First-principles data

HSE06 run on PtSBr2 (space group P-1) finished: calculated least direct gap = 2.33 eV, calculated band gap with spin-orbit coupling = 2.26 eV, calculated least direct gap with spin-orbit coupling = 2.26 eV